| Formula | Method | Remark | Thermochemical threshold E_th(0 K) [eV] |
|---|---|---|---|
| gas-phase ion-pair dissociation e⁻ + ScI2 → ScI⁺ + I⁻ + e⁻ | r2SCAN-D4//ωB97X-D3(BJ) | not checked against measurements; an electronic state is unsure | 6.97 |
| F⁺ fragment ion production via e⁻ + SnF3Br → SnF2Br + F⁺ + 2e⁻ in the gas phase | PBE0-D3(BJ)//ωB97X-D3(BJ) | not checked against measurements | 21.81 |